Within r2SCAN ΔSCF on r2SCAN+rVV10 geometries, a surface W atom (bonded to 10 W, and to O of the adsorbate; level with the adsorbate-free surface's top heavy atom; one of 2 alike) beside reacted SOCl2 (split into S (on W), O (on W) and 2 × Cl (on W)) on clean W(110) (at a coverage of 0.88/nm²) (remark: its lab check passed, but had no case like this; other products may be lower) is found to have a W 4f7/2 binding energy (referenced to the Fermi level, calibrated to one measured line) of 31.33 eV, a ΔBE(W 4f7/2) vs. the substrate peak of -0.06 eV, an initial-state component of the W 4f7/2 binding energy shift with respect to the substrate line of 0.07 eV and a ΔBE_final(W 4f7/2) vs. substrate peak of -0.13 eV.